When Rh₂InAs (space group P2₁/c) is calculated with Meep, on r2SCAN+rVV10, the wire-grid polarizer extinction ratio at 193 nm is 20.9 dB and the WGP transmission T (λ = 193 nm) is 30 %.
When Nd₅AsS₅ (space group C2/m) is calculated with r2SCAN, the λ_ep⟨(ħω)²⟩ is 118 meV² and the logarithmic average phonon frequency ω_log in r2SCAN, including any spin-orbit correction is 16.4 meV.
We ran r2SCAN on ScTiO (space group P4/nmm) and found that its largest atomic magnetic moment is 0.60 μB, its net magnetization is 0.00 T, its modulus of the electron spin polarization P(E_F) is 0.00 % and its E(lowest non-FM order) − E(FM) is -32 meV per magnetic atom.
When Mg₂HgTe₃ (space group Imm2) is calculated with HSEsol, the ε_∞ is 6.44, the frequency of the lowest Γ-point optical mode is 33 1/cm and the highest zone-centre phonon wavenumber with the longitudinal-optical (LO) correction is 280 1/cm.
When AgAlTe₂ (space group I4̄2d) (temperature: 300) is calculated with Boltzmann equation in PET-MAD, on a structure that the potential relaxed and DFT didn't, the average lattice thermal conductivity at 300 K from the Boltzmann transport equation with a machine-learned potential is 2.37 W/m·K, the BTE-calculated κ_latt in the direction of easiest heat flow at 300 K (ML interatomic potential) is 2.43 W/m·K, the Boltzmann-transport lattice thermal conductivity κ_l along the poorest-conducting direction at 300 K from a machine-learned force field is 2.25 W/m·K, the anisotropy factor κ_lat(max)/κ_lat(min) at T = 300 K from the BTE with MLIP force constants is 1.08, the direction-averaged LTC in the isotopically pure limit at 300 K (MLP-based phonon BTE) is 2.38 W/m·K and the average fractional linewidth Γ/ω at T = 300 K from the phonon BTE with an ML potential is 1.82 %.
We ran RPBE on YNiGe₃ (space group Cmmm) (compare: mixture) and found that its GGA-RPBE atomic volume is 18.78 Å³/atom and its RPBE formation energy is -0.545 eV atom⁻¹.
We ran r2SCAN on Cd₂SnSiAs₄ (space group I4̄) and found that its calculated density is 5.34 g/cm³, its energy above the convex hull of competing phases is 3 meV/atom and its E_coh is 2.89 eV atom⁻¹.
We ran Boltzmann equation in r2SCAN on Ca3MoN4 (space group Pmn21) and found that its relative coherence contribution to the lattice thermal conductivity at 300 K (BTE, r2SCAN) is 2.98 %, its max/min LTC anisotropy at 300 K (DFT-r2SCAN + BTE) is 1.91, its worst-direction phonon thermal conductivity k_ph at 300 K (Boltzmann transport, r2SCAN) is 7.40 W/m·K, its r2SCAN Boltzmann-equation mean phonon linewidth relative to frequency at 300 K is 1.57 % and its isotropic average of the lattice thermal conductivity at 300 K at the r2SCAN level is 10.6 W/m·K.
When ordered CaTe₀.₂₅Se₀.₇₅ (space group R3m) (temperature: 300, grain: 20) is calculated with Boltzmann equation in PET-MAD, on a structure that the potential relaxed and DFT didn't, the mean phonon thermal conductivity κ_ph at 300 K and 20 nm grain size from the Boltzmann transport equation with a machine-learned interatomic potential is 1.77 W/m·K.
When NiAs2O4 (space group P42/mbc) is calculated with r2SCAN, the formation enthalpy is -1.27 eV atom⁻¹.
When Hg₂BeTe₃ (space group Cmc2₁) is calculated with r2SCAN+rVV10, harmonic, the r2SCAN wavenumber of the lowest Γ-point optical phonon (negative when imaginary) is 21 1/cm, the highest optical phonon frequency at the Gamma point calculated with r2SCAN without LO/TO splitting is 444 1/cm, the softest cell-doubling zone-boundary phonon in r2SCAN (imaginary frequencies given as negative) is 18 1/cm, the softest unstable phonon frequency calculated with the r2SCAN functional (negative, or 0 if there is none) is 0 1/cm, the maximum phonon frequency (r2SCAN) is 454 1/cm and the phonon DOS centroid (r2SCAN) is 146 1/cm.
We ran Boltzmann equation in r2SCAN on LaSiTe₃ (space group P2₁/c) and found that its relative coherence contribution to the lattice thermal conductivity at 300 K (BTE, r2SCAN) is 16.86 %, its max/min LTC anisotropy at 300 K (DFT-r2SCAN + BTE) is 1.41, its worst-direction phonon thermal conductivity k_ph at 300 K (Boltzmann transport, r2SCAN) is 0.70 W/m·K, its r2SCAN Boltzmann-equation mean phonon linewidth relative to frequency at 300 K is 2.01 % and its isotropic average of the lattice thermal conductivity at 300 K at the r2SCAN level is 0.841 W/m·K.
We ran r2SCAN on the Zr₂RhAl₃ (011̄5) surface (space group R3̄m) and found that its γ_surf is 2.01 J/m2.
We ran r2SCAN on the SnTe₅ (001) surface (space group P2/m) and found that its γ_surf is 0.09 J/m2.
We ran r2SCAN+rVV10 on ordered Ga₀.₁₂₅Al₀.₈₇₅P (space group F4̄3m) and found that its net spin moment is 0.00 Bohr magnetons per atom.
We ran r2SCAN on the (010) surface of Hf2O (space group Pnnm) and found that its γ_surf is 1.97 J/m2.
When Y₃S₄ (space group Cmmm) is calculated with linear response in r2SCAN, the total EPC strength is 0.25.
When Tb7Cu3Te12 (space group P1) is calculated with HSE06 (remark: 4f levels left out), the calculated minimum direct band gap is 1.67 eV and the calculated band gap with SOC is 0.64 eV.
When Ca₃Al₂GeAs (space group Imm2) is calculated with anisotropic Eliashberg theory in PBEsol, the superconducting transition temperature from anisotropic Eliashberg theory is 5.4 K.
When In₆Sn (space group R3̄) is calculated with r2SCAN, the formation enthalpy is 0.02 eV atom⁻¹.
We ran r2SCAN+rVV10 on the ordered InAs₀.₅P₀.₅ (102) surface (space group I4̄2d) and found that its γ_surf is 0.77 J/m2.
We ran a learned potential, harmonic, on a structure that the potential relaxed and DFT didn't on Ba₅OS₄ (space group R3̄m) and found that its MLIP-predicted lowest ω_opt(Γ) (< 0 if imaginary) is 43 1/cm, its highest Γ-point phonon frequency without LO-TO splitting (machine-learning potential) is 310 1/cm, its lowest phonon frequency at cell-doubling wavevectors from a machine-learning potential (negative if imaginary) is 24 1/cm, its largest imaginary phonon frequency from a machine-learning potential (given as negative, 0 if none) is 0 1/cm, its maximum phonon frequency (machine-learning potential) is 337 1/cm and its average phonon frequency from a machine-learning interatomic potential is 140 1/cm.
We ran r2SCAN, from the optical spectrum on MnCo₂Ga₄ (space group R3̄m) and found that its ω_p,intra is 4.13 eV.
We ran r2SCAN+rVV10 on MnSb₂Se₄ (space group C2/m) (remark: without scattering by spins) and found that its κ_L (avg., isotopically pure, 300 K, r2SCAN-BTE) is 1.35 W/m·K and its κ_L along the highest-κ direction at 300 K (r2SCAN, BTE) is 2.33 W/m·K.